Simulation summary

W(110) (clean surface), MoOCl4 adsorbed on a full inhibitor layer of acetic acid (bound by AcOH → C2H3O2* + ½ H2; 7.4 per nm²), in-plane cell area 1.48 nm² by r2SCAN+rVV10 (remark: the adsorbed precursor is ionized, so this holds only at about one per cell) -> minimum interatomic distance between Mo of the adsorbed molecule and C of the inhibitor layer 3.41 angstrom, elevation of the precursor's Mo above the highest non-hydrogen atom of the undisturbed layer 3.3 angstrom, Q_Bader(adsorbate) -0.89 e